Simulation summary

Q: What does r2SCAN meta-GGA give for ZrHf<sub>3</sub>Si<sub>3</sub>Ge in Pm, No. 6?
A: The mean Hf-site bond distance (CN = 7) is 2.770 Å.